Simulation summary

With DD-RSH-CAM, we obtain for Na on Si's site in diamond cubic Si in Fd-3m a (+1/0) level relative to the valence band maximum of 0.42 eV and a (+1/0) level's depth below the conduction band minimum of 0.67 eV. In the lab, Si (Fd-3m) shows a defect level below the conduction band of 0.0315 eV (for Na, donor, electrical). With r²SCAN+rVV10, we obtain for Hf0.5Zr0.5O2 in the polar orthorhombic Pca2_1 phase ((011) film, equibiaxial strain -1%, one SQS realization, cell contents Hf16Zr16O64) a mean Born charge of hafnium of 5.25 e, a mean Born charge of zirconium of 5.34 e and a mean Born charge of oxygen of -2.65 e. With DFT-LDA, we obtain for Be-doped rock-salt MgO (2 Be replacing Mg in 16 formula units) (lowest arrangement found, stress-free, space group Cc, pseudocubic axes a ≤ b ≤ c, single domain at 0 K and fixed strain) (remark: the same calculation in r2SCAN+rVV10 missed its lab check; r2SCAN+rVV10 misses the rise in permittivity seen in real (Be,Mg)O films) a minimum eigenvalue of the total (electronic + ionic) dielectric tensor of 9.24, an intermediate principal static relative permittivity of 9.91 and a highest principal value of the static permittivity tensor of 10.1. With HISS, we obtain for interstitial Ir in monoclinic HfO2 in P21/c (net spin 1 μB at charge 0 and 0 μB at charge -1, in a metastable form at charge 0) (remark: one charge is never the lowest (negative U); the host also self-traps holes; such values missed their lab check) a full width at half maximum of the emission band at 0 K for hole capture at charge -1 of 0.48 eV. With ωB97M-V//ωB97X-D3(BJ), we obtain for gaseous SiHClBrI (name: bromochloroiodosilane) a proportion of I 5p character in the vertically ionised molecular orbital of 85 %, a proportion of Br 4p character in the vertically ionised molecular orbital of 11 % and an rms radius of the orbital vacated by ionization without geometry relaxation of 1.9 Å. Calculations on the gas-phase reaction Ru(C6H6)(dmbd) → Ru(C6H6) + dmbd (dmbd: 2,3-dimethylbutadiene) with a collision-limit estimate on ωB97M-V//PBE0-D3(BJ) (remark: not checked against measurements; unsure, as CCSD(T) disagrees) yield a maximum possible log10 k∞ at 200 °C, k∞ in s⁻¹ of -17.1, a maximum possible log10 k∞ at 300 °C, k∞ in s⁻¹ of -10.7 and a maximum possible log10 k∞ at 400 °C, k∞ in s⁻¹ of -6.2. Calculations on substitutional copper on the aluminum site in zinc-blende AlP in #216 (q = -2, n_def = 1 × 10²⁰ cm⁻³, no scattering by free carriers) with HSE06 (partly with r²SCAN force constants) + T-matrix and Boltzmann transport (remark: the same calculation in r2SCAN missed its lab check on dopants that give free carriers; the defect's scattering is probably a little low) yield a phonon thermal conductivity at 300 K with defect-induced force-constant changes but no mass difference of 73.3 W/(m·K). Calculations on interstitial H in wurtzite GaN in P63mc (net spin 1 μB at charge 0 and 0 μB at charge -1) with DFT (r2SCAN) (remark: one charge is never the lowest (negative U); such energies were too low in their lab check) yield a vertical photoionisation energy for electron release from charge state -1 of 1.65 eV and a vertical emission energy for radiative hole capture at charge state -1 of 0.72 eV. Calculations on a Ta atom (in Cl3HOTa; bonded to O and 3 Cl, and to 2 O of the surface) of the adsorbed product of the step O-TaCl4* + H2O → O-TaCl3(OH)* + HCl (earlier: TaCl5 binds at O-H and loses Cl as HCl) on α-cristobalite SiO2(101) with 4.9 single silanols per nm² (coverage 0.61 per nm²) with PBEsol ΔSCF on r²SCAN+rVV10 geometries (remark: not checked against measurements; the product may have lower forms; less sure for a transition metal in a compound) yield a ΔE_B(Ta 4f7/2) relative to Ta bound to 5 Cl in TaCl5(g) of -0.67 eV. With rev-vdW-DF2//r²SCAN+rVV10, we obtain for the reaction MoCl5 → MoCl4* + Cl* at a full inhibitor layer of 1-octanethiol (bound by OctSH + OH* → C8H17S* + H2O; 4.5 per nm²), less one molecule per cell, on amorphous Al2O3 film surface with an areal OH density of 7.2/nm² (lateral cell area: 1.11 nm²) (remark: not checked against measurements; from a constrained structure, not a true saddle; one patch of a glass that a learned potential made; the slab has a lower form) a saddle-point energy relative to the isolated reactants of 0.26 eV, a barrier height measured from the adsorbed state of 1.38 eV and a change in transition-state energy on inhibition, inhibited minus uninhibited, most favourable site on each surface of 1.67 eV. Calculations on substitutional nitrogen on the oxygen site adjacent to an oxygen-site vacancy in hafnon (HfSiO4) (charge 0, spin 1/2, about Cs symmetry, nucleus: Hf with 7 O at 2.04 to 2.23 Å, 3.71 Å from the atom with the most spin) with PBEsol on HSE06 geometries (remark: this charge is never the stable one; the isotropic part lacks core polarization) yield a Hf-177 isotropic HFCC of 55.6 MHz and a ¹⁷⁷Hf dipolar HFC A_dip (A∥ = A_iso + 2A_dip) of 6.55 MHz. With ωB97M-V//PBE0-D3(BJ), we obtain for the gas-phase reaction GeEt4 + H2O → GeEt3(OH) + C2H6 (remark: not checked against measurements; the barrier from the reactants' complex may be much higher) a Δ‡H (one step, 298 K, from separated reactants) of 207.6 kJ mol⁻¹, an apparent Gibbs free energy barrier of the single step at 298 K and 1 bar, relative to infinitely separated reactants of 252 kJ mol⁻¹, an apparent Gibbs free energy barrier of the single step at 500 K and 1 bar, relative to infinitely separated reactants of 281 kJ mol⁻¹ and an apparent Gibbs free energy barrier of the single step at 700 K and 1 bar, relative to infinitely separated reactants of 309 kJ mol⁻¹. Calculations on the molybdenum (110) surface with a half-monolayer (2×1) oxygen overlayer in threefold hollow sites, after adsorption of 21.5 fluorine atoms per square nanometer (lateral cell area of 1.12 nm²) with rev-vdW-DF2//r²SCAN+rVV10 (remark: a rebuilt layer, which a real surface needn't reach; r2SCAN+rVV10 missed its lab check on level shifts) yield a work function of 6.63 eV and a shift in work function (ΔΦ) caused by the surface modification of 1.30 eV. Calculations on substitutional aluminum on the carbon site in W2C in #162 (lowest of the nonequivalent sites, elemental-reference or zero-vacancy-energy bounds for the rich limits, equilibrium with other compounds disregarded) with RPBE on r²SCAN geometries (remark: not checked against measurements) yield a solution energy of Al under W-rich conditions, relative to bulk Al of 4.37 eV and a solution energy of Al under C-rich conditions, relative to bulk Al of 4.47 eV. With HSE06 ΔSCF on r²SCAN+rVV10 geometries, we obtain for a Cl atom (in ClMoO2; bonded to Mo) of the adsorbed product of the step N-H* + MoO2Cl2 → N-MoO2Cl* + HCl on AlN (10-10) face with all top aluminum sites singly occupied by NH2 and all top nitrogen sites singly occupied by hydrogen (areal coverage of 1.08 per square nanometer) (remark: its lab check passed, but had no case like this; the product may have lower forms) a Cl 2p3/2 binding energy (referenced to the vacuum level of the adsorbate-free surface, calibrated to one measured line) of 202.60 eV. Calculations on polar orthorhombic (Pca21) Hf0.5Zr0.5O2 with Ce on 12.5% of the cation sites ((111) film, equibiaxial strain +2%, one SQS realization, cell contents Hf14Zr14Ce4O64) with DFT-LDA (remark: not checked against measurements) yield an a of 5.269 Å, a unit-cell dimension along the b axis of 5.096 Å and a cell parameter c of 5.111 Å. With ωB97M-V/SMD//B3LYP-D4 with no outer waters, we obtain for the aqueous [Ru(HO2)2(OH)2(H2O)2] complex (octahedral, triplet, ligand bound by 2 O, protonated at O ×2; ligand, in any protonation state: peroxide) a lowest Wiberg bond order from Ru to the ligand's O of 0.69, a highest Wiberg bond order from Ru to the ligand's O of 0.70, a Ru–hydroxido Wiberg BO of 0.65, a lowest Ru–O(H2O) WBI of 0.24 and a maximum ruthenium–water bond order (Wiberg) of 0.25. With DFT (r2SCAN), we obtain for GaAs in F-43m (under a constant hydrostatic pressure of 8 GPa) a lattice constant a of 5.502 Å. As measured, GaAs (zincblende, F-43m) at ambient pressure has a = 5.65 Å (298 K). With r²SCAN+rVV10//rev-vdW-DF2, we obtain for Nb-covered NbSi2(10-12) surface with Si termination (atomic Nb adlayer) (simulation cell of 1.53 nm² in the surface plane) (remark: not checked against measurements; the surface itself rearranges; at best metastable in rev-vdW-DF2; may be far too high, as forms that rebuild the surface were set aside) an E_form per adsorbate (mean, 16.9 nm⁻², μ_Nb = bulk Nb) of 0.24 eV. Calculations on one Ar atom in amorphous sp²-bonded BN (at one cell's bottleneck, in a ring of 8 B and 8 N atoms, centred 2.03 Å from the nearest atom of the undisturbed glass, closest contact Ar to B 2.45 Å) with r²SCAN+rVV10 (remark: the glass is a bond-switching model) yield a diffusion jump length λ of 5.5 Å, a max. net displacement of a matrix atom in the diffusion jump of 0.2 Å, a ΔE‡ for that one hop from the shallower to the deeper site (coarser settings) of 1.19 eV and an energy barrier for that single jump from its lower-energy side at coarser settings of 1.98 eV. Calculations on gaseous CHClI2 (name: chlorodiiodomethane) with binary-encounter-Bethe (BEB) theory on Hartree-Fock orbitals with an ωB97M-V threshold (remark: not checked against measurements) yield an electron-impact ionization rate constant (Maxwellian EEDF, T_e = 2 eV) of 6.5e-16 m³/s, an electron-impact ionization rate constant (Maxwellian EEDF, T_e = 3 eV) of 4.9e-15 m³/s, an electron-impact ionization rate constant (Maxwellian EEDF, T_e = 5 eV) of 2.8e-14 m³/s and an electron-impact ionization rate constant (Maxwellian EEDF, T_e = 10 eV) of 1.3e-13 m³/s. With r²SCAN ΔSCF on r²SCAN+rVV10 geometries, we obtain for a Cl atom (bonded to Si, and to Ru of the surface) of intact adsorbed SiMe3Cl on bare RuAl (110) substrate (areal coverage of 1.00 per square nanometer) (remark: not checked against measurements; at best metastable, as a reacted form is lower) a core-level Cl 2p3/2 binding-energy shift (relative to Cl bonded to Si in gaseous SiMe3Cl, after adding the adsorbate-free surface's work function) of -0.66 eV, an initial-state part of the Cl 2p3/2 shift (relative to Cl bonded to Si in gaseous SiMe3Cl, after adding the adsorbate-free surface's work function) of 1.73 eV and a final-state (screening) part of the Cl 2p3/2 shift (relative to Cl bonded to Si in gaseous SiMe3Cl, after adding the adsorbate-free surface's work function) of -2.39 eV. With DFT (r2SCAN), we obtain for an O vacancy near the interface of amorphous Al2O3 on amorphous In3GaZn2O8 (4.2 Å into the amorphous Al2O3 from interface 1, at a site bonded to 3 Al, Fermi level at the VBM of amorphous In3GaZn2O8, against O2 molecules) (remark: one site in one model; not converged with the cell's size; a lower structure may be missing; not checked against measurements) a ΔE_f, charge state +2 of 1.09 eV. With harmonic transition-state theory on r²SCAN+rVV10//rev-vdW-DF2, we obtain for the dissociation of CH2CCH* into CHCCH* and H* on N-terminated ε-TaN(10-11) (remark: the same calculation in rev-vdW-DF2 missed its lab check on barriers) a lg(k_fwd/s⁻¹) at 200 °C of -3.9, a lg(k_fwd/s⁻¹) at 300 °C of -0.8, a lg(k_fwd/s⁻¹) at 400 °C of 1.4 and a log10 of the reverse rate constant in s⁻¹ at 300 °C, per site at unit coverages of 1.4.